Computed values

[PBE] AlInCu₂O₄ (P3̄m1, trigonal), +0.8% biaxial strain in the (0001) plane (remark: doubtful): direction-averaged hole mass mh (harmonic mean) = 3.148 m₀
[PBE] Mg₂AsBr (R3m, rhombohedral), at 2 GPa: atomic volume = 27.6 A^3/atom